| compound | symmetry | case | method | surface energy [J m-2] |
|---|---|---|---|---|
| Ti<sub>5</sub>VC<sub>3</sub> | C2/m, #12 | (001) surface plane | r2SCAN meta-GGA | 2.01 |
| TlAc<sub>4</sub>Te<sub>3</sub> | I4/mmm, #139 | (001) surface plane | r2SCAN+rVV10 | 0.64 |